DFT results

| Crystal | Space group | Theory | Result |
|---|---|---|---|
| CaMg2Zn2In2 | R-3m, rhombohedral | r2SCAN meta-GGA | zz component of the Ca electric-field-gradient tensor in its principal axis system -0.12 ×10²¹ V/m²; ηQ(Ca) 0.00; modulus of the calcium nuclear quadrupole coupling e²Qq/h 0.115 MHz; position of the highest-frequency peak in the calcium NQR spectrum 0.025 MHz; zz component of the Mg electric-field-gradient tensor in its principal axis system -0.28 ×10²¹ V/m²; ηQ(Mg) 0.00 |
| Ca4YZn5 | P4/mmm, tetragonal | r2SCAN meta-GGA | zz component of the Y electric-field-gradient tensor in its principal axis system 2.66 ×10²¹ V/m²; ηQ(Y) 0.00 |
| Sr2LaSbO6 | R-3, rhombohedral | r2SCAN meta-GGA | zz component of the Sr electric-field-gradient tensor in its principal axis system 6.37 ×10²¹ V/m²; ηQ(Sr) 0.00; modulus of the strontium nuclear quadrupole coupling e²Qq/h 47.0 MHz; position of the highest-frequency peak in the strontium NQR spectrum 7.83 MHz; zz component of the La electric-field-gradient tensor in its principal axis system 11.3 ×10²¹ V/m²; ηQ(La) 0.00 |
| Gd2CBr | P6_3/mmc, hexagonal | r2SCAN meta-GGA | zz component of the Gd electric-field-gradient tensor in its principal axis system 10.2 ×10²¹ V/m²; ηQ(Gd) 0.00; modulus of the gadolinium nuclear quadrupole coupling e²Qq/h 312 MHz; position of the highest-frequency peak in the gadolinium NQR spectrum 156 MHz; zz component of the C electric-field-gradient tensor in its principal axis system 0.52 ×10²¹ V/m²; ηQ(C) 0.00 |
| Ba2MnPt3Sn4 | P-4m2, tetragonal | r2SCAN meta-GGA | zz component of the Ba electric-field-gradient tensor in its principal axis system 3.74 ×10²¹ V/m²; ηQ(Ba) 0.42; modulus of the barium nuclear quadrupole coupling e²Qq/h 21.4 MHz; position of the highest-frequency peak in the barium NQR spectrum 11.0 MHz; zz component of the Mn electric-field-gradient tensor in its principal axis system 0.67 ×10²¹ V/m²; ηQ(Mn) 0.00 |
| CuMnGaSe3 | Cm | r2SCAN meta-GGA | zz component of the Cu electric-field-gradient tensor in its principal axis system 2.13 ×10²¹ V/m²; ηQ(Cu) 0.46; modulus of the copper nuclear quadrupole coupling e²Qq/h 11.3 MHz; position of the highest-frequency peak in the copper NQR spectrum 5.87 MHz; zz component of the Mn electric-field-gradient tensor in its principal axis system -1.34 ×10²¹ V/m²; ηQ(Mn) 0.45 |
| Zr6TiIn | P4/mmm | r2SCAN meta-GGA | zz component of the Ti electric-field-gradient tensor in its principal axis system -2.59 ×10²¹ V/m²; ηQ(Ti) 0.04; modulus of the titanium nuclear quadrupole coupling e²Qq/h 15.5 MHz; position of the highest-frequency peak in the titanium NQR spectrum 3.32 MHz; zz component of the In electric-field-gradient tensor in its principal axis system 4.25 ×10²¹ V/m²; ηQ(In) 0.04 |
| YPt2Al2 | I4/mmm, tetragonal | r2SCAN meta-GGA | zz component of the Y electric-field-gradient tensor in its principal axis system 7.86 ×10²¹ V/m²; ηQ(Y) 0.00; zz component of the Al electric-field-gradient tensor in its principal axis system -0.58 ×10²¹ V/m²; ηQ(Al) 0.00; modulus of the aluminum nuclear quadrupole coupling e²Qq/h 2.05 MHz; position of the highest-frequency peak in the aluminum NQR spectrum 0.615 MHz |
| NiPtSnO6 | P4_2nm, tetragonal | r2SCAN+U | zz component of the Ni electric-field-gradient tensor in its principal axis system -1.25 ×10²¹ V/m²; ηQ(Ni) 0.47; modulus of the nickel nuclear quadrupole coupling e²Qq/h 4.89 MHz; position of the highest-frequency peak in the nickel NQR spectrum 2.53 MHz; zz component of the Sn electric-field-gradient tensor in its principal axis system 8.03 ×10²¹ V/m²; ηQ(Sn) 0.23 |
| Ni9AlSi2 | P4/mmm, tetragonal | r2SCAN meta-GGA | zz component of the Al electric-field-gradient tensor in its principal axis system 0.11 ×10²¹ V/m²; ηQ(Al) 0.00; modulus of the aluminum nuclear quadrupole coupling e²Qq/h 0.407 MHz; position of the highest-frequency peak in the aluminum NQR spectrum 0.122 MHz; zz component of the Si electric-field-gradient tensor in its principal axis system -0.06 ×10²¹ V/m²; ηQ(Si) 0.00 |
| La3Ni4Al4 | I-43m, cubic | r2SCAN meta-GGA | zz component of the La electric-field-gradient tensor in its principal axis system -21.6 ×10²¹ V/m²; ηQ(La) 0.00; modulus of the lanthanum nuclear quadrupole coupling e²Qq/h 108 MHz; position of the highest-frequency peak in the lanthanum NQR spectrum 23.1 MHz; zz component of the Ni electric-field-gradient tensor in its principal axis system -0.56 ×10²¹ V/m²; ηQ(Ni) 0.00 |
| MAB phase Mo2AlB2 | Cmmm | r2SCAN meta-GGA | zz component of the Mo electric-field-gradient tensor in its principal axis system -1.61 ×10²¹ V/m²; ηQ(Mo) 0.72; modulus of the molybdenum nuclear quadrupole coupling e²Qq/h 0.858 MHz; position of the highest-frequency peak in the molybdenum NQR spectrum 0.238 MHz; zz component of the Al electric-field-gradient tensor in its principal axis system 0.43 ×10²¹ V/m²; ηQ(Al) 0.55 |